With DFT (r2SCAN), we obtain for an ordered alloy with arsenic at a site fraction x = 1/16 on the molybdenum sublattice of Mo in #229 (neutral Mo15As cell of symmetry Pm-3m) (remark: good to about 1 Å³) a misfit volume per As solute atom with respect to the pure host of -1.6 Å^3.